First-principles data

1. AlMo₂C MAX phase in P6₃/mmc: r²SCAN formation energy per atom -0.17 eV/atom
2. PbSeO3 in Pnma: GGA-PBE formation energy per atom -1.02 eV/atom; vs expt.: PbSeO3 (monoclinic, P21/m): formation enthalpy -537.6 kJ/mol (298 K)
3. PaOs2IrB2 in Cmmm: GGA-PBEsol formation energy per atom -0.53 eV/atom
4. cesium aluminum vanadium fluoride (CsAlVF₆) in F4̄3m: r²SCAN formation energy per atom -3.32 eV/atom
5. ZrNCl in Pmmn: GGA-PBE formation energy per atom -1.82 eV/atom
6. Eu₄B₂O₉ in P1̄: r²SCAN formation energy per atom -3.03 eV/atom
7. RhSbTe in P2₁3: r2SCAN+rVV10 formation energy per atom -0.57 eV/atom
8. calcium cobalt nitride (CaCoN) in P4₂/mmc: GGA-PBE formation energy per atom -0.60 eV/atom
9. potassium lutetium chloride (K₃LuCl₆) in P2₁/c: GGA-PBE formation energy per atom -2.15 eV/atom
10. strontium tin vanadium oxide (Sr₄Sn₃VO₁₂) in P2₁: r2SCANh formation energy per atom -2.61 eV/atom
11. tantalum nickel silicide (Ta₃Ni₂Si) in Fd3̄m: r2SCAN+rVV10 formation energy per atom -0.43 eV/atom
12. intermetallic EuHg₃ in P6₃/mmc: r²SCAN formation energy per atom -0.47 eV/atom
13. TiLi₂TeO₆ in Pnn2: r²SCAN formation energy per atom -2.19 eV/atom
14. EuSO4 in F-43m: r²SCAN formation energy per atom -2.10 eV/atom
15. Mn₁₂NiCl₂₁F₅ in P1: r2SCAN+U+rVV10 formation energy per atom -1.81 eV/atom
16. 3R-RhAgO₂: r2SCAN+rVV10 formation energy per atom -0.74 eV/atom
17. intermetallic LaCu₂Ga in Pmma, no spin: r2SCAN+rVV10 formation energy per atom -0.37 eV/atom
18. sodium beryllium tin sulfide (Na₂BeSnS₄) in Pc: r²SCAN formation energy per atom -1.03 eV/atom
19. bismuth gold sulfide (BiAuS₂) in R3̄m: r²SCAN formation energy per atom -0.25 eV/atom
20. Hf2Ge in I4/mcm: r²SCAN formation energy per atom -0.72 eV/atom
21. MnBe2P2 in Ibam: r2SCAN+rVV10 formation energy per atom -0.34 eV/atom
22. KAu2GeTe4 in I-42m: r²SCAN formation energy per atom -0.26 eV/atom
23. MgSb₂Br₂ in R3̄m: r2SCAN+rVV10 formation energy per atom -0.97 eV/atom
24. Fe₂Ta₃Si₃C in P6₃/mcm: GGA-PBE formation energy per atom -0.49 eV/atom
25. cesium platinum phosphide (Cs₂PtP₂) in Cmcm: GGA-PBE formation energy per atom -0.31 eV/atom
26. vanadium iron cobalt hydride (VFe₂Co₃H₃) in P31m: r²SCAN formation energy per atom 0.01 eV/atom
27. Li2LaMg in Fm-3m: r²SCAN formation energy per atom 0.02 eV/atom
28. lanthanum lutetium cobalt boride (LaLuCo₄B₄) in P4/mmm: r²SCAN formation energy per atom -0.49 eV/atom
29. LiAlC₂O₆ in P3̄1c: r²SCAN formation energy per atom -2.08 eV/atom
30. ZrGeTe in P4/nmm: r2SCAN+rVV10 formation energy per atom -0.92 eV/atom
31. BaMn₂P₂O₈ in P3̄: r²SCAN formation energy per atom -2.58 eV/atom
32. Sb₂O₃ in P6₃: GGA-PBE formation energy per atom -1.25 eV/atom; vs expt.: Sb2O3 (phase not stated): formation enthalpy -164.9 kcal/mol (298 K)